First-principles data

Crystal	Case	Theory	Remark	Result
orthorhombic Hf<sub>0.5</sub>Zr<sub>0.5</sub>O<sub>2</sub> MIM structure (W(001) electrodes, O excess of 6.0 atoms/nm²)	W atom (bonded to 1 O at 1.85 Å and 7 W at 2.62 to 3.23 Å; 3.1 Å from the defect's centre; in the electrode's outer plane that the polarization points away from) at F on O's site (1.9 Å into the orthorhombic Hf0.5Zr0.5O2 from the electrode's outer plane that the polarization points away from) in a stack	r²SCAN ΔSCF	atoms' shifts narrowly missed their lab check; one small model of the interface; the stack has a lower, rebuilt form	defect-induced shift in the W 4f binding energy of the same atom -0.24 eV
L21 AlScAu<sub>2</sub>	r2SCAN lattice parameters and atomic positions	LAK	-	average carrier speed at the Fermi level 8.44 ×10⁵ m/s
LiNbO3-type TaLiO<sub>3</sub>	interstitial B atom (B<sub>i</sub>)	r²SCAN with HSE06 band edges	a lower state may be missing; the host's gap is unsure	charge-state transition level (3+/+) referenced to the VBM 4.62 eV; charge-state transition level (3+/+) under the CBM 0.81 eV; charge-state transition level (+/-) referenced to the VBM 5.00 eV; charge-state transition level (+/-) under the CBM 0.44 eV
the reaction Al(CH3CH(CH2)CH3)2* + CuI* → Al(CH3CH(CH2)CH3)2I* + Cu* on Al-terminated θ-CuAl2(001)	-	optB88-vdW//rev-vdW-DF2	this method puts whole depositions too far uphill; the surface itself rearranges	reaction energy relative to isolated adsorbed species, without coadsorbate interactions 0.03 eV
model SiOCH: methylated a-SiO<sub>2</sub>, 2.8 Si-CH<sub>3</sub> nm⁻², 1.4 OH nm⁻²	reaction O-H* + Ru(EtCp)2 → O-Ru(EtCp)* + EtCpH (Ru(EtCp)2 = bis(ethylcyclopentadienyl)ruthenium) at a full inhibitor layer of (dimethylamino)dimethyl(3,3,3-trifluoropropyl)silane (bound by SiMe2(C2H4CF3)(NMe2) + H* → SiC5H10F3* + C2H7N; 0.7 per nm²), lateral cell area: 1.45 nm²	r²SCAN+rVV10	not checked against measurements; includes a rearrangement of the surface; one patch of a glass that a learned potential made; the slab may have a lower form	final-state energy with products adsorbed, relative to reactants at infinite separation 1.01 eV; reaction energy to the fully separated products, referenced to the separated reactants 2.49 eV
dissociation of adsorbed SiH<sub>2</sub>CH<sub>3</sub> into SiHCH<sub>3</sub>* and H* on Si-terminated NiSi<sub>2</sub>(111)	-	harmonic transition-state theory on optB88-vdW//rev-vdW-DF2	the same calculation in rev-vdW-DF2 missed its lab check on barriers	log10 of the forward rate coefficient in s⁻¹ at 200 °C 3.4; log10 of the forward rate coefficient in s⁻¹ at 300 °C 4.9; log10 of the forward rate coefficient in s⁻¹ at 400 °C 6.0; log10 of the backward rate constant in site⁻¹ s⁻¹ at 300 °C and unit coverages 6.4
clean W(110) surface	HfCl4 adsorbed on a full inhibitor layer of butanal (bound by butanal → C4H7O* + ½ H2; 4.0 per nm²), less one molecule per cell,, lateral cell area: 1.48 nm²	transition-state theory on r²SCAN+rVV10	not checked against measurements; with estimated vibrations	molecular desorption activation energy from the local Arrhenius slope at 250 °C 2.31 eV; log₁₀ of the Arrhenius prefactor for desorption of the intact molecule, in s⁻¹, at 250 °C 18.3; decadic logarithm of the molecular desorption rate constant in s⁻¹ at 150 °C -9.2; decadic logarithm of the molecular desorption rate constant in s⁻¹ at 250 °C -3.9; decadic logarithm of the molecular desorption rate constant in s⁻¹ at 350 °C -0.4
tungsten substituting for gallium together with added hydrogen near the amorphous Al<sub>2</sub>O<sub>3</sub>/amorphous InGaZnO<sub>4</sub> interface	0.5 Å into the a-InGaZnO<sub>4</sub> from interface 1	HISS	one site in one model; a metastable level in HSE06; the glass itself may hold the carrier; the passivant doesn't stay bonded at the defect; includes a wider rearrangement of the stack; the same calculation in HSE06 missed its lab check	(+3/+2) charge transition level above the VBM of amorphous InGaZnO<sub>4</sub> 3.09 eV
amorphous 1:1:2 indium-gallium-zinc oxide	Zn atom (neighbours O at 1.94, 1.97, 1.99 and 2.08 Å; nearest metal Ga at 2.77 Å; 3.69 Å from the defect) at an O vacancy (charge +1; the missing O was bonded to 2 In and 1 Ga; nearest metals Ga at 1.8 Å, In at 2.2 Å, In at 2.2 Å, Ga at 3.3 Å and Ga at 3.5 Å)	HSE06 on r²SCAN geometries	not checked against measurements; a learned potential made the glass; it may ionize in a larger cell; the isotropic part lacks core polarization; this form is never the stable one in HSE06	isotropic value of the ⁶⁷Zn hyperfine A tensor 21.7 MHz; ⁶⁷Zn hyperfine tensor eigenvalue closest to zero 21.1 MHz; intermediate-magnitude principal value of the ⁶⁷Zn hyperfine tensor 21.6 MHz; largest-magnitude ⁶⁷Zn A-tensor principal component 22.3 MHz
zinc-blende AlAs	Se replacing As (Se<sub>As</sub>)	r²SCAN	-	Bader charge of the Se atom in charge state +1 -1.58 e
the gas-phase reaction BiH3 → BiH + H2	-	PBE0-D3(BJ)	-	magnitude of the imaginary vibrational frequency at the first-order saddle point 1036 cm-1; Bi-H distance of the breaking bond at the TS 1.897 Å; internuclear distance of the partially formed H-H bond in the activated complex 1.054 Å
amorphous Si3N4 with 4.3 NH2 and 4.3 NH per nm²	reaction N-H* + SiMe2Cl2 → N-SiMe2Cl* + HCl (SiMe2Cl2 = dichlorodimethylsilane), 1.16 nm² cell	HSE06-D3(BJ)//r²SCAN+rVV10	r2SCAN+rVV10 missed its lab check on barriers; its edge-sharing tetrahedra may be unusually reactive; one patch of a glass that a learned potential made; the slab has a lower form	activation barrier from the adsorbed state 0.66 eV; E<sub>TS</sub> relative to the separated reactants -0.12 eV